Task: estimate the hybrid DFT (HSE06) result for a Ti_Hf center in m-HfO2 (charge -2, spin 1, about C1 symmetry, nucleus: Ti with 7 O at 2.14 to 2.34 Å, part of the defect and with the most spin) (remark: transition-metal guests' couplings missed their lab check; the orbital term is left out, and may be large).
Answer: axial ⁴⁷Ti hyperfine coupling b (A∥ = a + 2b) -2.96 MHz